At the SevenNet-l3i5 (machine-learned potential) level, ordered Ga0.6Al0.4P0.4As0.6 (R3m, #160) shows an enthalpy of formation of -0.46 eV/atom.
According to r2SCAN+rVV10, a neutral Ni vacancy in perovskite KNiF3 (Pm-3m) (40-atom cell, from the pure elements) has an energy of formation of 4.67 eV.
At the PET-MAD-S 1.6 (machine-learned potential) level, As substituting for C (site 3 of 5) in SnSi4C5 (R3m) (1 in 20) shows a ΔE_sub of 1.69 eV.
According to DFT-PBEsol, RuNiGe2 (P21, #4) has an a-axis length of 4.700 Å, a b of 4.760 Å, a unit-cell parameter c of 4.740 Å, a ρ of 9.553 g/cc, a mean NN distance of 2.424 Å and a β angle of the conventional unit cell of 90.09 deg.
According to PET-MAD-S 1.6 (machine-learned potential), the (010) surface of HfW2TiO8 (Cmmm) (3.4 Å film) has a surface energy per unit area of 1.54 J/m2.
At the CHGNet 0.3.0+D3(BJ) (machine-learned potential) level, ordered W0.5Mo0.5O2 (Cm, #8) (remark: without LO-TO splitting) shows an ω_max(Γ) of 650 cm^-1.
At the PET-OMat-S+D3(BJ) (machine-learned potential) level, the (110) surface plane of zinc blende mercury(II) telluride (11.8 Å slab) shows a surface energy per unit area of 0.27 J/m2.
According to PET-OMat-S+D3(BJ) (machine-learned potential), Cl substituting for S (site 3 of 3) in Mo2S3Se (P3m1) (1 in 12) has a ΔE_sub of 0.50 eV.
At the DFT-PBEsol level, the (100) surface of Cd2ZnS2Se (Imm2) (6.1 Å film) shows a CBM depth below vacuum of 4.02 eV.
According to DFT-PBEsol, neutral antisite Ru on the Cu sublattice (RuCu) in BaCuRuAs2 (I-4m2, #119) (25 atoms per supercell, pure elements as reference) (remark: doubtful: it includes the strain energy of another functional's geometry) has an energy of formation of -0.86 eV.
According to DFT-PBEsol, Si-site Ga (GaSi) in Zr2Si (dizirconium silicide) (I4/mcm, #140) (substituted fraction x = 1/8) has a near-Fermi-level density of states (DOS, window half-width ≈ 0.4 eV) of 0.619 states/eV per atom.
According to HSE06@PBE, a two-dimensional (2D) nanosheet of 3R-molybdenum(IV) sulfide (2L) has a calculated bandgap energy of 1.76 eV.
At the PET-MAD-S 1.6 (machine-learned potential) level, Ca-site Zr (ZrCa) in C14 CaMg2 (substituted fraction x = 1/12) shows a ΔE_sub of 1.19 eV.
According to PET-MAD-S 1.6 (machine-learned potential), ordered Ga0.25Al0.75P0.25Sb0.25As0.5 (Amm2, #38) has an enthalpy of formation of -0.49 eV/atom.
According to PW91, the (11-20) surface plane of ordered Mg0.5Zn0.5Te (P3m1, #156) (11.2 Å slab) has a CBM depth below vacuum of 3.57 eV.
At the HSE06@PBE level, the (11-20) surface plane of ordered In0.25Al0.75N (P3m1, #156) (6.4 Å slab) shows an IP of 6.26 eV.
At the DFT-HSE06 level, a two-dimensional (2D) nanosheet of rhombohedral antimony(III) iodide (R-3, #148) (1 ML) shows a calculated direct gap Eg,dir of 2.915 eV. In the lab, bulk SbI3 (R-3) shows a band gap of 2.3 eV.
According to PET-OMAD-S+D3(BJ) (machine-learned potential), Zn2NCl (P3m1, #156) has a bulk elastic modulus of 58 GPa.
According to vdW-DF, a neutral Al vacancy in V6AlSb (Pm-3) (32-atom cell) has a near-Fermi-level density of states (DOS, window half-width ≈ 0.4 eV) of 1.331 states/eV per atom, a total spin magnetic moment of the cell of 2.695 μ_B and a largest local spin magnetic moment μ_spin of 0.144 μ_B.
At the HSE03 level, Te-site P (PTe) in wurtzite magnesium telluride (P63mc, #186) (substituted fraction x = 1/18) shows a calculated maximum gap around the Fermi energy of 2.855 eV, a calculated energy gap between occupied and unoccupied states of 0.000 eV and a largest local spin magnetic moment μ_spin of 0.146 μ_B. Measurements on undoped MgTe (β, wurtzite, P63mc) find a band gap of 3.49 eV (direct).
At the DFT-PBEsol level, a neutral Al vacancy defect (VAl) (next to 8 Al, 3 Mo and 1 Ti) in TiMoAl6 (C2/m, #12) (24 atoms per supercell, pure elements as reference) shows an energy of formation of 2.09 eV.
At the DFT-r2SCAN level, neutral antisite Ge on the Cd sublattice (GeCd) in stannite copper cadmium germanium selenide (calculated in a cell of 32 atoms) shows an average outward displacement of the defect's nearest neighbors of 0.046 Å and a maximum atomic displacement in the host lattice of 0.047 Å.
According to r2SCAN+rVV10, Sn4Ge2PbSi (Pm, #6) (remark: doubtful: it includes the strain energy of another functional's geometry) has a mixing energy relative to Sn2GeSi and Sn2GePb in the P3m1 structure of -6.022 meV atom⁻¹.
According to DFT-r2SCAN, ordered PbSe0.25S0.25Te0.5 (P4/mmm, #123) has an a-axis length of 4.476 Å, a unit-cell parameter c of 6.333 Å, a ρ of 7.819 g/cc, a mean NN distance of 3.165 Å, an average distance from Se to its 6 nearest neighbors of 3.166 Å and an average distance from S to its 6 nearest neighbors of 3.166 Å.
According to PET-OMAD-S (machine-learned potential), Zr5Be (R32) has an arithmetic mean of the Voigt and Reuss shear moduli of 24.91 GPa, an isotropic Young's modulus in the Voigt–Reuss–Hill (VRH) scheme of 68.51 GPa, a largest normal-mode wavenumber at the simulation cell's Brillouin-zone center of 396.7 cm^-1, an isotropic Poisson ratio (VRH) of 0.375, a polycrystalline longitudinal sound velocity of 4.435 km/s and a polycrystalline transverse sound velocity of 1.981 km/s.
At the rev-vdW-DF2 level, CoNiSi4 (R-3m, #166) shows a near-Fermi-level density of states (DOS, window half-width ≈ 0.2 eV) of 0.180 states/eV per atom.
At the DFT-PBE level, the (11-20) surface of NaBiS2 (R-3m) (4.1 Å film) shows a surface energy per unit area of 0.23 J/m2.
According to SevenNet-0 (machine-learned potential), ordered In0.5Al0.5Sb (R3m, #160) has an atomic volume of 33.2 A^3/atom.
According to DFT-PBEsol, 1T-titanium disulphide (remark: doubtful) has a near-Fermi-level density of states (DOS, window half-width ≈ 0.4 eV) of 0.213 states/eV per atom.
At the DFT-PBEsol level, a neutral O vacancy defect (VO) (site 4 of 6) in ordered Hf0.5Zr0.5NbO4 (Pmm2, #25) (calculated in a cell of 24 atoms) shows an average outward displacement of the defect's nearest neighbors of -0.160 Å and a maximum atomic displacement in the host lattice of 0.620 Å.
According to revPBE, a (010) slab of Ga2AlP3 (~12 Å thick ({110} of the parent cubic lattice), outermost P replaced by Sb) has a CBM depth below vacuum of 3.93 eV.
According to optB88-vdW, a sheet of Mo2STe3 (Pmc21) (1 layer) (remark: doubtful) has a CBM depth below vacuum of 3.70 eV.